Calculated properties

AlB2P2As in P3m1, (11-20) surface plane, 10.0 Å thick film; PBEsol; average nearest-neighbor distance: 2.053 Å; film thickness (nucleus to nucleus): 10.01 Å; minimum atomic pair distance r_min: 1.901 Å
Ba2IrO4 in I4/mmm, (001) surface plane, 13.1 Å thick film; LDA; average nearest-neighbor distance: 2.182 Å; film thickness (nucleus to nucleus): 10.55 Å; minimum atomic pair distance r_min: 1.973 Å
MnPBr in Pca21, (100) surface, 8.8 Å film; PBE (remark: not the ground state); average nearest-neighbor distance: 2.297 Å; film thickness (nucleus to nucleus): 10.60 Å; minimum atomic pair distance r_min: 2.140 Å
PbLi2Sn in Fm-3m, (110) surface plane, 7.4 Å thick film; PBE; average nearest-neighbor distance: 2.996 Å; film thickness (nucleus to nucleus): 5.271 Å; minimum atomic pair distance r_min: 2.965 Å
Co2GaAl2 in P3m1, (11-20) surface plane, 8.0 Å thick film; PBEsol; average nearest-neighbor distance: 2.388 Å; film thickness (nucleus to nucleus): 6.159 Å; minimum atomic pair distance r_min: 2.356 Å
Mg3SSe2 in P3m1, (11-20) surface plane, 6.2 Å thick film; r²SCAN; average nearest-neighbor distance: 2.448 Å; film thickness (nucleus to nucleus): 4.454 Å; minimum atomic pair distance r_min: 2.356 Å
germanium diselenide (GeSe2) in P-3m1, 2D sheet, 2-layer; rev-vdW-DF2; average nearest-neighbor distance: 2.585 Å; distance between the outermost atomic planes: 9.102 Å; average spacing between adjacent layers: 6.049 Å
Mg5ZnO6 in Cmmm, (010) surface, 19.0 Å film; r²SCAN; average nearest-neighbor distance: 2.093 Å; film thickness (nucleus to nucleus): 17.00 Å; minimum atomic pair distance r_min: 2.080 Å
rhodium metal (Rh), (110) surface plane, 5.3 Å thick film; PBEsol; average nearest-neighbor distance: 2.582 Å; film thickness (nucleus to nucleus): 3.753 Å; minimum atomic pair distance r_min: 2.582 Å
hcp copper, (0001) surface plane, 8.2 Å thick film; PBEsol; average nearest-neighbor distance: 2.506 Å; film thickness (nucleus to nucleus): 6.130 Å; minimum atomic pair distance r_min: 2.506 Å
aluminum phosphide (AlP), thin film exposing the (110) face, thickness ≈ 12 Å, Sb substituted for the outermost P; PBEsol; average nearest-neighbor distance: 2.386 Å; distance between the outermost atomic planes: 10.91 Å; nearest-neighbor distance between a substituted site and the rest of the film: 2.568 Å
PtNiSi2, (010) film, about 12 Å thick (on the ordered crystal's own axes), with Pd for the outermost Pt; PBE; average nearest-neighbor distance: 2.344 Å; distance between the outermost atomic planes: 10.49 Å; nearest-neighbor distance between a substituted site and the rest of the film: 2.407 Å